{"compound": "Pt6WCr", "space_group": "P-6m2, hexagonal", "method": "HSE06 hybrid DFT", "net spin moment [Bohr magnetons per atom]": 0.51}